First-principles data

Crystal & Symmetry & Theory & Formation energy per atom [eV atom⁻¹] \\
\hline
GaAl₂N₃ & No. 44 & r2SCAN & -1.29 \\